compound, space group, method, remark, result
CoAl (110)/CuAlTe2 (110) interface, -, r²SCAN+rVV10 with HSE06 band edges, this method failed a lab check: a barrier's change between two metals on one substrate, electron barrier 1.31 eV; hole barrier 0.803 eV
BiSc4Te3, "P-3m1, No. 164", r²SCAN+rVV10, -, shear modulus 39 GPa; Young's modulus 98 GPa
"Fm-3m Pt(111) on P63/mmc Er(10-11), fit 4", -, r²SCAN+rVV10, -, work of separation 5.33 J/m²; shortest distance across 2.66 Å; contact potential 2.55 eV
R-3m MgAl2Se4(0001) on Cmcm CsCuO(110), -, r²SCAN+rVV10, -, work of separation 0.200 J/m²; shortest distance across 3.63 Å; interface dipole 1.75 eV
"ZrSe2 (0001) with an AlInP2 (112) [zincblende (110)] overlayer, fit 2", -, r²SCAN+rVV10 with HSE06 band edges, -, valence offset (film less substrate) -0.00857 eV; conduction offset (film less substrate) 1.33 eV
Au (111) on top of TaRuSb (110), -, r²SCAN+rVV10, -, shortest distance across 2.65 Å; interface dipole 1.07 eV
"Fm-3m GeTe(110) on P4mm BaTiO3(100), fit 4", -, r²SCAN+rVV10 with HSE06 band edges, -, valence offset (film less substrate) 3.27 eV; conduction offset (film less substrate) 0.272 eV
amorphous Ta0.9La0.1O2.4/4H-SiC interface, -, r²SCAN with hybrid band edges, a learned potential made the glass, hole barrier 2.03 eV